First-principles data

Task: estimate the r2SCAN+rVV10 result for MgF2 (I41/amd).
Answer: net magnetization 0.0 μB per atom

Task: estimate the r²SCAN result for Li3ReO5 (P-1).
Answer: net magnetization 0.0 μB per atom

Task: estimate the HSE06+D3 result for In3AsSe3 (R3m).
Answer: net magnetization 0.0 μB per atom

Q: What does r2SCAN+rVV10 give for La3LuSe6 (Pnnm)?
A: The net magnetization is 0.0 μB per atom.

Task: estimate the r²SCAN result for Ba2PtZnP2 (P-6m2).
Answer: net magnetization 0.1 μB per atom

Q: What does PBEsol give for Rb2PdO2 (Immm)?
A: The net magnetization is 0.0 μB per atom.

Q: What does r²SCAN give for KBCN (Cc)?
A: The net magnetization is 0.0 μB per atom.

Task: estimate the r2SCAN+rVV10 result for K2Cu3S3 (P-62m).
Answer: net magnetization 0.0 μB per atom

Task: estimate the PBEsol result for CaPdSi3 (I4mm).
Answer: net magnetization 0.0 μB per atom

Task: estimate the PBEsol result for Th2SbTe (R-3m).
Answer: net magnetization 0.0 μB per atom

Q: What does r²SCAN give for SrPb(CN2)2 (Pmc21)?
A: The net magnetization is 0.0 μB per atom.

Task: estimate the r²SCAN result for KBa3Ge4 (Imm2).
Answer: net magnetization 0.0 μB per atom

Task: estimate the r2SCAN+rVV10 result for NaLiPo (P4/nmm).
Answer: net magnetization 0.0 μB per atom

Task: estimate the r²SCAN result for Mg8PdHg (P4/mmm).
Answer: net magnetization 0.0 μB per atom

Q: What does r²SCAN give for Ta3Fe4Os2Al3 (I4/mmm)?
A: The net magnetization is 0.0 μB per atom.

Task: estimate the r²SCAN result for Bi2MgTeO6 (R-3).
Answer: net magnetization 0.0 μB per atom

Q: What does PBEsol give for Cr2B3 (Cmcm)?
A: The net magnetization is 0.0 μB per atom.

Task: estimate the r2SCAN+rVV10 result for SrGe2Se3 (Cm).
Answer: net magnetization 0.0 μB per atom

Q: What does HSE06 give for Cu4HfS3 (P-43m)?
A: The net magnetization is 0.0 μB per atom.

Task: estimate the r2SCAN+rVV10 result for NbMo2NiB3 (Cmcm).
Answer: net magnetization 0.0 μB per atom

Task: estimate the r²SCAN result for Li5Ta5W3O24 (R3).
Answer: net magnetization 0.0 μB per atom

Task: estimate the r2SCAN+rVV10 result for Ba2PI (P-3m1).
Answer: net magnetization 0.0 μB per atom

Task: estimate the r²SCAN result for Mg2V3CN4 (R-3m) (remark: the magnetic order is undecided).
Answer: net magnetization 0.1 μB per atom

Q: What does r2SCAN+rVV10 give for ZnAu2BrCl3 (Ima2)?
A: The net magnetization is 0.0 μB per atom.

Task: estimate the r²SCAN result for Li2VP2 (P-4m2) (remark: the magnetic order is undecided).
Answer: net magnetization 0.2 μB per atom

Task: estimate the r²SCAN result for VReO6 (P1).
Answer: net magnetization 0.0 μB per atom

Task: estimate the r2SCAN+rVV10 result for Hg2SnBr6 (P-1).
Answer: net magnetization 0.0 μB per atom

Q: What does r²SCAN give for LiTaCoH5 (Imm2)?
A: The net magnetization is 0.2 μB per atom.

Q: What does PBEsol give for TlZr3Se4 (P-6m2)?
A: The net magnetization is 0.0 μB per atom.

Task: estimate the r²SCAN result for PaAs (Fm-3m).
Answer: net magnetization 0.0 μB per atom

Q: What does r²SCAN give for YbBeF4 (I41/a)?
A: The net magnetization is 0.0 μB per atom.

Task: estimate the r²SCAN result for Fr2YAcS4 (R-3m).
Answer: net magnetization 0.0 μB per atom